PET-MAD-S 1.6 (machine-learned potential) gives CdMgS₂Se₂Zn₂ (space group #6) a cell volume per atom of 23.3 Å³ per atom.

SCAN predicts that KRbSSe (space group #156) has a cell volume per atom of 34.5 Å³ per atom.

PBEsol predicts that Cl₆Cu₂GePb (space group #148) has a directionally averaged hole effective mass (harmonic mean) of 1.583 m_e, a VRH shear modulus G of 8.36 GPa, an aggregate Young's modulus Y (VRH) of 23.31 GPa, a Hill-averaged Poisson ratio of 0.394 and a longitudinal wave velocity of the polycrystalline aggregate of 3.398 km/s.

PBEsol+SOC gives BiEr₂Te (space group #166) a density of states within about 0.2 eV of the Fermi energy of 3.825 states/eV per atom, a largest local magnetic moment (spin contribution) of 2.286 Bohr magnetons and a magnitude of the largest atomic orbital magnetic moment of 3.629 Bohr magnetons.